Relaxed structures from a DFT study of gaseous HfF4(NCMe); name: (acetonitrile)tetrafluorohafnium

They can include metastable forms and fragments. An ion may have rearranged or come apart. Learned potentials proposed many of the starting structures.

The anion of HfF4(NCMe) (2 C, 4 F, 3 H, 1 Hf and 1 N atoms, charge -1, doublet), relaxed in ωB97X-D3(BJ):
11
pbc="F F F"
Hf -1.118 1.098 -0.695
F -2.97 1.707 -0.897
F 0.139 2.2 -1.722
F -1.31 -0.169 -2.217
F -0.866 2.236 0.916
C 1.476 -1.317 0.815
C 0.228 -0.587 0.417
N -0.961 -0.697 0.661
H 1.244 -2.154 1.484
H 2.157 -0.625 1.316
H 1.981 -1.691 -0.078

The neutral form of HfF3(NCMe) (2 C, 3 F, 3 H, 1 Hf and 1 N atoms, doublet), relaxed in ωB97X-D3(BJ):
10
pbc="F F F"
Hf 0.588 1.366 -1.057
F 1.393 0.191 -2.334
F -0.166 2.799 -2.082
F 1.884 2.122 0.125
C -0.516 -1.49 1.125
C -0.44 -0.247 0.308
N -1.181 0.659 -0.055
H -0.245 -2.345 0.503
H 0.207 -1.431 1.94
H -1.524 -1.623 1.526

The cation of HfF3(NCMe) (2 C, 3 F, 3 H, 1 Hf and 1 N atoms, charge +1, singlet), relaxed in ωB97X-D3(BJ):
10
pbc="F F F"
Hf 1.513 1.444 -1.227
F 2.163 0.425 -2.657
F 0.489 2.901 -1.805
F 2.863 1.948 -0.031
C -1.481 -1.415 1.204
C -0.579 -0.554 0.474
N 0.138 0.13 -0.106
H -1.28 -2.453 0.927
H -1.317 -1.275 2.275
H -2.51 -1.151 0.945

The anion of HfF3(NCMe) (2 C, 3 F, 3 H, 1 Hf and 1 N atoms, charge -1, singlet), relaxed in ωB97X-D3(BJ):
10
pbc="F F F"
Hf 0.903 0.94 -1.124
F 1.747 -0.55 -2.159
F -0.061 1.851 -2.579
F 2.509 1.872 -0.472
C -0.97 -1.103 1.218
C -0.287 -0.073 0.352
N -0.438 1.192 0.477
H -1.561 -1.785 0.596
H -0.22 -1.717 1.73
H -1.622 -0.627 1.961
